DFT results

Mg2Cd3S4Se [Imm2] was studied in WC, where its hole conductivity effective mass (directional harmonic mean) equals 0.445 m_e. BaPbSnO4 [Cmcm] was studied in PBEsol (remark: doubtful), where its hole conductivity effective mass (directional harmonic mean) equals 1.389 m_e. GaPSSe3 [P1] was studied in GLLB-SC, where its hole conductivity effective mass (directional harmonic mean) equals 0.779 m_e. NaAuF2 [P63/mmc] was studied in vdW-DF (remark: doubtful), where its hole conductivity effective mass (directional harmonic mean) equals 2.580 m_e. Within TASK, Al₃GaN₂P₂ [Pm, monoclinic] is found to have a hole conductivity effective mass (directional harmonic mean) of 0.423 m_e. Br₂GaI [C2/m, monoclinic] was studied in rVV10, where its hole conductivity effective mass (directional harmonic mean) equals 1.060 m_e, its G_VRH equals 5.76 GPa, its aggregate Young's modulus Y (VRH) equals 15.29 GPa, its ν_H equals 0.328 and its speed of sound (longitudinal, polycrystalline) equals 2.264 km s⁻¹. Within r²SCAN+D3(BJ), CaN₂Sn₂ [R3̄m, rhombohedral] is found to have a hole conductivity effective mass (directional harmonic mean) of 0.449 m_e. AsBr₄Sb₃Te₄ [Cm, monoclinic] was studied in LDA, where its hole conductivity effective mass (directional harmonic mean) equals 0.613 m_e.